First-principles data

We ran optB88-vdW//rev-vdW-DF2 on cyclo[CCCCHCHCH] adsorbed on Si-terminated tetragonal WSi2(112) (remark: the same calculation in rev-vdW-DF2 missed its lab check) and found that its reaction energy of formation from gaseous CH4 and gaseous H2 is 6.57 eV.
We ran RPBE//rev-vdW-DF2 on Ta(CH3)2Cl2 adsorbed on N-terminated ε-TaN(10-11) (remark: the same calculation in rev-vdW-DF2 missed its lab check; some starts fell apart, so it may be short-lived) and found that its formation energy (reference phases: Ta(s), CH4(g), HCl(g), H2(g)) is -1.55 eV.
When CCHC adsorbed on Ir(111) is calculated with r²SCAN+rVV10//rev-vdW-DF2 (remark: the same calculation in rev-vdW-DF2 missed its lab check), the reaction energy of formation from gaseous CH4 and gaseous H2 is 4.07 eV.
We ran rev-vdW-DF2 on cyclo[CCCHCHCH] adsorbed on Al-terminated Al3Ta(110) (remark: this method missed its lab check) and found that its reaction energy of formation from gaseous CH4 and gaseous H2 is 6.23 eV.
When CCHCHCHC adsorbed on Si-terminated ZrSi2(021) (axes c < a < b) is calculated with optB88-vdW//rev-vdW-DF2 (remark: the same calculation in rev-vdW-DF2 missed its lab check), the reaction energy of formation from gaseous CH4 and gaseous H2 is 6.05 eV.
When oxygen interstitial (O_i) in low-density amorphous InGaZnO4, density 4.75 g/cc (at a site where it rests at charge 0 as a peroxide ion, with O bonded to Ga at 1.94 Å, Zn at 2.21 Å, and O bonded to Ga at 2.05 Å, In at 2.21 Å, Fermi level at the conduction band minimum, against ½O2) is calculated with r²SCAN (remark: a learned potential made the glass; not checked against measurements, and a related check on crystals missed; a single hole may be bound too weakly; one site in one model; includes a lasting rearrangement of the glass), the defect formation energy, q = -1 is -0.43 eV.
We ran RPBE on r²SCAN geometries on a neutral Nb vacancy in Nb2N [P-31m] (rich limits set by the pure elements or spontaneous vacancies, ignoring other compounds) (remark: not checked against measurements) and found that its formation energy in the Nb-rich limit is 2.66 eV and its formation energy in the N-rich limit is 1.44 eV.
We ran rev-vdW-DF2 on SiH(CH3)2* on Mo(110) (remark: this method missed its lab check) and found that its formation energy E_f with respect to gaseous CH4, SiH4 and H2 is -1.25 eV.
When a-In-Ga-Zn-O (In:Ga:Zn = 1:4:1) containing an O_i defect (at a site where it rests at charge 0 as a peroxide ion, with O bonded to Ga at 1.84 Å, Zn at 2.04 Å, and O bonded to In at 2.22 Å, Ga at 2.28 Å, Fermi level at the conduction band minimum, against ½O2) is calculated with r²SCAN (remark: a learned potential made the glass; not checked against measurements, and a related check on crystals missed; a single hole may be bound too weakly; one site in one model; includes a lasting rearrangement of the glass; a lower form of another sort isn't counted; the holes would rather be in the valence band), the defect formation energy, q = -1 is -0.26 eV.
When the CCHCHCHCHCH ring adsorbed on Cu(111) is calculated with r²SCAN+rVV10//rev-vdW-DF2 (remark: the same calculation in rev-vdW-DF2 missed its lab check), the reaction energy of formation from gaseous CH4 and gaseous H2 is 7.53 eV.
We ran r²SCAN+rVV10//rev-vdW-DF2 on Ru(CH2C(CH)CH2) adsorbed on Al-terminated RuAl(100) precovered with 1.9 tmm per nm² (1.07 nm² cell, tmm: trimethylenemethane) (remark: the same calculation in rev-vdW-DF2 missed its lab check on clean surfaces) and found that its reaction energy of formation from solid ruthenium, gaseous CH4 and gaseous H2 is 5.45 eV and its change in adsorbate binding energy from the clean surface (positive = weakened, negative = strengthened) is -0.31 eV.
When N on O's site in amorphous In-Ga oxide (In:Ga = 3:1) (mean over sites, Fermi level at the conduction band minimum, against ½N2 and ½O2) is calculated with DD-PBE0 (remark: a learned potential made the glass; not checked against measurements, and a related check on crystals missed), the defect formation energy, q = +1 is 5.37 eV and the defect formation energy, q = -1 is 3.79 eV.
When CCHCCHO* on Ru(10-11) is calculated with optB88-vdW//rev-vdW-DF2 (remark: the same calculation in rev-vdW-DF2 missed its lab check), the formation energy E_f with respect to gaseous CH4, H2O and H2 is 3.66 eV.
When a neutral V_{Si} center in orthorhombic titanium disilicide [Fddd] (chemical potentials bounded by the elemental phases or spontaneous vacancy formation, competing compounds not considered) is calculated with r²SCAN (remark: not checked against measurements), the formation energy in the Ti-rich limit is 1.67 eV and the formation energy in the Si-rich limit is 2.46 eV.
We ran rev-vdW-DF2 on CH3CH(CH3)N adsorbed on the Si-terminated CoSi2(111) surface (remark: this method missed its lab check) and found that its formation energy E_f with respect to gaseous CH4, NH3 and H2 is 2.00 eV.
We ran RPBE//rev-vdW-DF2 on Mo(HBr)(NH2) adsorbed on Mo/N-terminated β-Mo2N(001) (remark: the same calculation in rev-vdW-DF2 missed its lab check) and found that its formation energy (reference phases: Mo(s), HBr(g), NH3(g), H2(g)) is 0.81 eV.
We ran RPBE//rev-vdW-DF2 on atomic B adsorbed on Al/Rh-terminated RhAl(110) (remark: the same calculation in rev-vdW-DF2 missed its lab check) and found that its reaction energy of formation from gaseous BH3 and gaseous H2 is -0.30 eV.
When a-In-Ga-Zn-O (In:Ga:Zn = 3:1:1) containing an O_i defect (at a site where it rests at charge 0 as a peroxide ion, with O bonded to Ga at 1.97 Å, In at 2.19 Å, and O bonded to Zn at 2.01 Å, In at 2.20 Å, Fermi level at the conduction band minimum, against ½O2) is calculated with HSE (remark: a learned potential made the glass; not checked against measurements, and a related check on crystals missed; a single hole may be bound too weakly; one site in one model; a lower form of another sort isn't counted), the defect formation energy, q = -1 is 1.22 eV.
When monatomic boron adsorbed on the (110) facet of gamma-phase TiAl terminated by aluminum atoms is calculated with r²SCAN+rVV10//rev-vdW-DF2 (remark: the same calculation in rev-vdW-DF2 missed its lab check; the slab's lower magnetic state isn't used), the reaction energy of formation from gaseous BH3 and gaseous H2 is -0.41 eV.
We ran r²SCAN on interstitial hydrogen near the interface between amorphous HfO2 and the underlying amorphous In2O3 (z = 0.9 Å into a-HfO2 (z = 0 at interface 2), nearest bonded atoms 1 O at q = +1 and 2 In at q = -1, εF = ε_VBM of a-In2O3, μ set by molecular H2) (remark: one site in one model; not checked against measurements) and found that its formation energy (q = -1) is 3.41 eV.
When N on O's site in amorphous In-Ga-Zn oxide (In:Ga:Zn = 2:1:3) (at an O site originally bonded to In at 2.10 Å, In at 2.10 Å, Zn at 2.17 Å, In at 2.26 Å, Fermi level at the conduction band minimum, against ½N2 and ½O2) is calculated with r²SCAN (remark: a learned potential made the glass; not checked against measurements, and a related check on crystals missed; a single hole may be bound too weakly; one site in one model), the defect formation energy, q = 0 is 4.75 eV.
When the CCHCHCHCC/TiSi(210) adsorption system (Si-terminated surface, crystal axes chosen so that b < c < a) is calculated with RPBE//rev-vdW-DF2 (remark: the same calculation in rev-vdW-DF2 missed its lab check), the reaction energy of formation from gaseous CH4 and gaseous H2 is 9.43 eV.
We ran optB88-vdW//rev-vdW-DF2 on adsorbed CHC on Si/Ti-terminated Ti5Si3(0001) (remark: the same calculation in rev-vdW-DF2 missed its lab check; the program warned about an electronic state) and found that its reaction energy of formation from gaseous CH4 and gaseous H2 is 0.90 eV.
When fluorine incorporated in place of oxygen in an amorphous In-Zn-O network (In-to-Zn ratio of 2 to 1) (O position with first-shell Zn at 1.96, 2.04 Å and In at 2.13, 2.20 Å in the undefected host, EF at the CB minimum, (1/2)F2 and (1/2)O2 as energy references) is calculated with DD-PBE0 (remark: a learned potential made the glass; not checked against measurements; one site in one model), the defect formation energy, q = +1 is -0.96 eV.